DFT results

r2SCAN run on La2MnRh3Ge4 (P-4m2) finished: bare plasma frequency ωpl = 2.36 eV, rms band velocity at the Fermi level = 2.89 ×10⁵ m/s, ρ0 × λ = 27.5 ×10⁻¹⁶ Ω m², minimum plasma frequency = 2.15 eV, ħω_p (max) = 2.73 eV, ρλ product along the best axis = 23.7 ×10⁻¹⁶ Ω m²
r2SCAN run on InCr2Se4 (Fd-3m, #227) finished: bare plasma frequency ωpl = 2.15 eV, rms band velocity at the Fermi level = 3.67 ×10⁵ m/s, ρ0 × λ = 41.3 ×10⁻¹⁶ Ω m², spin polarization of the current = 41 %
r²SCAN+rVV10 run on Ca12Bi4N3S (Im-3m) finished: bare plasma frequency ωpl = 2.13 eV, rms band velocity at the Fermi level = 5.26 ×10⁵ m/s, ρ0 × λ = 57.8 ×10⁻¹⁶ Ω m²
r²SCAN+rVV10 run on La4YTe5 (I4/m, #87) finished: bare plasma frequency ωpl = 4.34 eV, rms band velocity at the Fermi level = 5.86 ×10⁵ m/s, ρ0 × λ = 16.5 ×10⁻¹⁶ Ω m², minimum plasma frequency = 4.18 eV, ħω_p (max) = 4.64 eV, ρλ product along the best axis = 14.7 ×10⁻¹⁶ Ω m²
r2SCAN run on CaPd2In (P63/mmc) finished: bare plasma frequency ωpl = 5.82 eV, rms band velocity at the Fermi level = 7.97 ×10⁵ m/s, ρ0 × λ = 12.2 ×10⁻¹⁶ Ω m², minimum plasma frequency = 4.47 eV, ħω_p (max) = 6.39 eV, ρλ product along the best axis = 10.3 ×10⁻¹⁶ Ω m²
r2SCAN run on YCoC2 (Cc, #9) finished: bare plasma frequency ωpl = 0.93 eV, rms band velocity at the Fermi level = 1.48 ×10⁵ m/s, ρ0 × λ = 91.4 ×10⁻¹⁶ Ω m², minimum plasma frequency = 0.58 eV, ħω_p (max) = 1.07 eV, ρλ product along the best axis = 69.1 ×10⁻¹⁶ Ω m²
r2SCAN run on Sr2ZnIn (P4/mmm) finished: bare plasma frequency ωpl = 3.55 eV, rms band velocity at the Fermi level = 6.18 ×10⁵ m/s, ρ0 × λ = 26.3 ×10⁻¹⁶ Ω m², minimum plasma frequency = 2.76 eV, ħω_p (max) = 4.76 eV, ρλ product along the best axis = 16.0 ×10⁻¹⁶ Ω m²
r2SCAN run on CaLaPt5Ge2 (P4/mmm, #123) finished: bare plasma frequency ωpl = 3.22 eV, rms band velocity at the Fermi level = 4.59 ×10⁵ m/s, ρ0 × λ = 24.5 ×10⁻¹⁶ Ω m², minimum plasma frequency = 2.80 eV, ħω_p (max) = 3.40 eV, ρλ product along the best axis = 21.6 ×10⁻¹⁶ Ω m²